1. P on Si's site with added H near the interface of SiO2 on Si0.75Ge0.25(001) strained to Si, 3.5 Å into the Si0.75Ge0.25 from interface 1: HSE06 (remark: one site in one model; shallow levels aren't counted; the passivant doesn't stay bonded at the defect) stable charge with the Fermi level at the VBM of Si0.75Ge0.25 2 e, stable charge with the Fermi level at the CBM of Si0.75Ge0.25 0.00 e
2. N on Si's site near the interface of pseudomorphic Si0.75Ge0.25 on Si(001), 7.2 Å into the Si from interface 1: r2SCAN (remark: one site in one model; shallow levels aren't counted) stable charge with the Fermi level at the VBM of Si0.75Ge0.25 0.00 e, stable charge with the Fermi level at the CBM of Si0.75Ge0.25 -1 e